Compound  Space group  Functional  Result
tetragonal La2Rh4CuBi3  P-4m2  HSE06  lowest optical-branch frequency at the BZ center (negative for an imaginary mode) 34.86 cm^-1
TiPd2Co  P4/mmm  MACE-MPA-0 (machine-learned potential)  lowest optical-branch frequency at the BZ center (negative for an imaginary mode) 130.0 cm^-1
tetragonal CoPtSi4  P4/mmm  r2SCAN  lowest optical-branch frequency at the BZ center (negative for an imaginary mode) 136.0 cm^-1
TiHfCr  Imma  MACE-MPA-0 (machine-learned potential)  lowest optical-branch frequency at the BZ center (negative for an imaginary mode) 31.95 cm^-1
Ag2PbTe3  Cmc21  SevenNet-0 (machine-learned potential)  lowest optical-branch frequency at the BZ center (negative for an imaginary mode) 16.60 cm^-1
orthorhombic In2BSbAs2  Imm2  SevenNet-l3i5 (machine-learned potential)  lowest optical-branch frequency at the BZ center (negative for an imaginary mode) 34.35 cm^-1
orthorhombic FeCo6Ni2  Immm  MACE-MPA-0 (machine-learned potential)  lowest optical-branch frequency at the BZ center (negative for an imaginary mode) 106.9 cm^-1
monoclinic LaAg2Zn  C2/c  PET-OMat-S (machine-learned potential)  lowest optical-branch frequency at the BZ center (negative for an imaginary mode) 35.63 cm^-1
rhombohedral LiIrSn2O6  R3  MACE-MPA-0 (machine-learned potential)  lowest optical-branch frequency at the BZ center (negative for an imaginary mode) 116.8 cm^-1
monoclinic C5H8NO3PS  P21/c  HSE06+D3(BJ)  lowest optical-branch frequency at the BZ center (negative for an imaginary mode) 48.39 cm^-1
cubic MgZrCu4  F-43m  PET-OMAD-S (machine-learned potential)  lowest optical-branch frequency at the BZ center (negative for an imaginary mode) 107.3 cm^-1
tetragonal Tl2SCl4Br2  I4/mmm  PBEsol  lowest optical-branch frequency at the BZ center (negative for an imaginary mode) 15.41 cm^-1; ε_∞ (isotropic average) 5.788; static refractive index n(0) averaged over directions 2.406